Calculated properties

DD-PBE0 on HSE06 geometries run on wurtzite AlN (P63mc), carbon at an interstitial site, charge 0, spin 1, about Cs symmetry, nucleus: Al with 4 N at 1.87 to 1.90 Å, 4.59 Å from the atom with the most spin, mean of 2 alike (remark: the ground state is unsure; the isotropic part lacks core polarization) finished: a_iso(²⁷Al) = 5.40 MHz, b(²⁷Al) = (A∥ − A_iso)/2 = 0.45 MHz
r²SCAN on HSE06 geometries run on theta-Al2O3 (C2/m), vacancy of Al, charge -1, spin 1, on the Al site with 4 O at a mean 1.77 Å, about C2h symmetry, nucleus: Al with 6 O at 1.85 to 2.02 Å, 1.89 Å from the atom with the most spin, mean of 4 alike (remark: the isotropic part lacks core polarization) finished: a_iso(²⁷Al) = -12.4 MHz, b(²⁷Al) = (A∥ − A_iso)/2 = 0.54 MHz
DD-PBE0 on HSE06 geometries run on monoclinic ZrHfO4 (Pc), aluminum substituting for hafnium, polar orthorhombic phase, Hf and Zr in alternate (001) planes, charge 0, spin 1/2, about C1 symmetry, nucleus: Al with 6 O at 1.90 to 2.00 Å, part of the defect, 1.97 Å from the atom with the most spin (remark: a lower, rearranged state exists; the isotropic part lacks core polarization) finished: a_iso(²⁷Al) = -24.4 MHz, b(²⁷Al) = (A∥ − A_iso)/2 = 0.92 MHz
PBEsol on HSE06 geometries run on hexagonal La2O3, aluminum substituting for lanthanum, charge -1, spin 1/2, about Cs symmetry, nucleus: Al with 4 O at 1.79 to 1.81 Å, part of the defect, 3.92 Å from the atom with the most spin (remark: the cell is far too small for this state; the isotropic part lacks core polarization) finished: a_iso(²⁷Al) = 15.9 MHz, b(²⁷Al) = (A∥ − A_iso)/2 = 0.29 MHz